Formula & Symmetry & System & Theory & Remark & Result & experiment \\
\hline
InGa2As3 & P3m1 & neutral In interstitial, 24-atom cell & PBE & - & maximum displacement of a host atom from its unrelaxed position 2.425 Å & - \\
Al2PBi & R-3m & Hf-for-Al substitution (Hf_Al), doped with 12.5% hafnium and biaxially strained by -1.2% in the (0001) plane & PBEsol & - & length of lattice vector a 3.646 Å; c-axis lattice parameter 21.11 Å; mean dopant–neighbour distance over the 3 closest atoms 2.555 Å; atomic volume change ΔΩ/Ω0 -0.085 % & - \\
WMoO6 & Amm2 & sheet, 3-layer & LDA & doubtful & workfunction 8.27 eV & - \\
Fe3Ni2 & P4/mmm & - & PBE & - & DOS within ~0.4 eV of EF 0.796 states/eV per atom; spin polarization P close to the Fermi level -21.18 %; maximum local spin moment 2.564 μ_B & Fe0.6Ni0.4 (alloy, Fm-3m): ordered moment 2.44 μB (polycrystal, for Fe, 298 K, disordered, neutron scattering) \\
Pb2Sn2S3Se3 & C2/m & sheet, 1-layer slab & LDA & - & DOS within ~0.2 eV of EF 0.583 states/eV per atom & - \\
(0 0 1) face-centered cubic gold surface & - & film thickness 12.5 Å & EAM (force field) & - & E_surf 0.92 J/m2 & Au (fcc, Fm-3m): mean surface energy 1.4 J/m² \\
ScAlN2 & R3m & neutral Al interstitial (Al_i), 28-site supercell & LDA & doubtful & cell spin magnetic moment 0.001 μ_B; maximum local spin moment 0.002 μ_B & - \\
MgCdTe2 & R3m & - & PBE0@PBE & - & calculated direct band gap 2.618 eV & - \\